Computed values

We ran PBE+D3(BJ) on 2H-aluminum nitride (ε = +2.4% along [0001], all other strain components zero) and found that its calculated band gap E$_g$ is 4.21 eV. When unstrained AlN (P63mc) is measured, the band gap is 6.02 eV (298 K, direct).